{"compound": "dissociative electron ionisation of an isolated PtF2 molecule into PtF⁺, atomic fluorine and 2 outgoing electrons", "method": "r²SCAN-D4//ωB97X-D3(BJ)", "remark": "not checked against measurements; a ground state's spin is unsure", "thermodynamic threshold energy at 0 K [eV]": 14.89}
{"compound": "gas-phase dissociative electron attachment e⁻ + WF5(NHMe) → WF4(NHMe) + F⁻", "method": "ωB97M-V//ωB97X-D3(BJ)", "remark": "not checked against measurements", "thermodynamic threshold energy at 0 K [eV]": 0.96}